Computed values

B2 RuV (Pm-3m, No. 221) by DFT-PBEsol (remark: without LO-TO splitting) -> top optical phonon 92 cm⁻¹
tetragonal Y₂Sc₃N₅ (I4/mmm, No. 139) by PET-OMAD-S (machine-learned potential) -> shear modulus (Hill average) 143.2 GPa, Young's modulus (Hill average) 339.3 GPa, elastic constant C11 377.5 GPa, elastic constant C12 83.55 GPa, elastic constant C13 77.68 GPa, elastic constant C33 381.3 GPa
tetragonal TiCu₄S₄ (I-42m, No. 121), at 10 GPa by DFT-PBEsol -> volume 15.3 Å³ per atom
Hf2W2C3 (R-3m) by DFT-PBE -> density of states within about 0.2 eV of the Fermi level 0.482 states/eV per atom
monoclinic Pt₈Ge₃Si₅ (Pm, No. 6), +1% biaxial strain in the (001) plane by SevenNet-l3i5 (machine-learned potential) -> energy relative to the unstrained cell 1.148 meV/atom, mean in-plane stress, positive in tension 1.148 GPa
CuAu-ordered GaInSb₂, +1% biaxial strain in the (001) plane by DFT-PBEsol (remark: without LO-TO splitting) -> top optical phonon 193 cm⁻¹
orthorhombic AlSc₂N₃ (Immm, No. 71), +0.5% biaxial strain in the (001) plane by PW91 -> calculated smallest direct gap 1.637 eV
rhombohedral Sn₂Pb₂S₃Se (R3m, No. 160) by DFT-r2SCAN (remark: doubtful: the gap is so narrow that the bands may be inverted) -> mean electron mass 0.13 electron masses
tetragonal TiHfO₄ (I4₁md, No. 109), +1.5% biaxial strain in the (001) plane by DFT-PBEsol -> hole mass (harmonic mean over directions) 2.829 m_e, energy relative to the unstrained cell 5.491 meV/atom, mean in-plane stress, positive in tension 5.308 GPa
YSc2InN4 (I4/mmm), -2.4% uniaxial strain along [110], other dimensions held by DFT-PBE -> energy relative to the unstrained cell 8.334 meV/atom, uniaxial stress, positive in tension -8.647 GPa
tetragonal Al₅P₄Sb (I-4, No. 82) by GFN1-xTB (tight binding) -> volume 21.9 Å³ per atom
Hf₃Se₅Te, two-dimensional (2D) nanosheet, -0.8% uniaxial strain along a shortest lattice vector by DFT-PBE -> electron affinity 4.88 eV